With HSE06 on r²SCAN geometries, we obtain for an O atom (bonded to 3 Zn; 3.30 Å from the defect) at an O vacancy holding one H (charge -1; as H on metal; the missing O was bonded to 2 In and 2 Zn; nearest metals In at 2.2 Å, In at 2.2 Å, Zn at 2.5 Å, Zn at 2.9 Å and Zn at 3.0 Å) in a-InGaZnO (In:Ga:Zn = 2:1:2) (remark: such values missed their lab check; a learned potential made the glass; it may ionize in a larger cell; metals trap two of the electrons, and in HSE06 such forms are almost never as stable as charge +1; includes a lasting rearrangement of the glass) a ¹⁷O quadrupolar coupling constant C_Q of 5.27 MHz. With r²SCAN on r²SCAN+rVV10 geometries, we obtain for an I atom (bonded to 3 Ir of the surface; accepting an H bond from O) of reacted HI (split into I (on Ir) and H (on O)) on p(2×2)-O/Ir(111) (0.25 ML, fcc hollow) (surface coverage 0.98 nm⁻²) (remark: other products may be lower) a ground-state Bader charge of I of 0.00 e, an I Bader charge (core-hole state, incl. hole charge) of 0.16 e and a gain in QTAIM electron population of the adsorbate due to the core hole (exaggerates the charge transfer) of 0.84. With ωB97X-D3(BJ), we obtain for gaseous Mo(iPr)F5⁻ (doublet, anion of: pentafluoro(isopropyl)molybdenum) a zero-point vibrational energy (ZPVE) of 2.825 eV. With r²SCAN, we obtain for cubic CaF2 [Fm-3m, no. 225] (fluorite, sheared on the (001) plane in the [100] direction, all other stresses relaxed to zero) (remark: past the first instability in r2SCAN) a strain energy at 45.5% shear strain of 275.1 meV atom⁻¹ and a strain energy at 49% shear strain of 308.0 meV atom⁻¹.